First-principles data

transition-state theory on r2SCAN+rVV10 predicts that the reaction O-H* + ZrCp(NMe2)3 → O-Zr(NMe2)3* + CpH (ZrCp(NMe2)3 = (cyclopentadienyl)tris(dimethylamido)zirconium) on amorphous SiO2 with 4.1 OH per nm² (1.45 nm² cell, gas at 10 Pa) (remark: this method missed its lab check on sticking probabilities; a lower path may exist; includes a surface proton's move; one patch of a glass that a learned potential made; the saddle may be that of another motion; the slab has a lower form; with estimated vibrations) has a lg(r_net / s⁻¹) per site, competing pathways excluded, T = 150 °C of -7.7, a lg(r_net / s⁻¹) per site, competing pathways excluded, T = 250 °C of -7.6, a lg(r_net / s⁻¹) per site, competing pathways excluded, T = 350 °C of -7.5 and a lg(r_net / s⁻¹) per site, competing pathways excluded, T = 450 °C of -7.4.